Simulation summary

Ta2Al in I4_1/amd, #141, titanium at the tantalum position (Ti_Ta) (next to 6 Al and 6 Ta), substitution level 1/16 by PBEsol => DOS near EF (about ±0.4 eV) 0.549 states/eV per atom
luzonite (Cu3AsS4), gold at the copper position (Au_Cu) (site 1 of 2), substitution level 1/12 by PBEsol => DOS near EF (about ±0.4 eV) 0.282 states/eV per atom
Ca2Pd4AlGe3 in P-4m2, #115 by r²SCAN+SOC => DOS near EF (about ±0.4 eV) 0.491 states/eV per atom
Ag2Cu3Al2 in R3m, #160 by optB88-vdW => DOS near EF (about ±0.4 eV) 0.305 states/eV per atom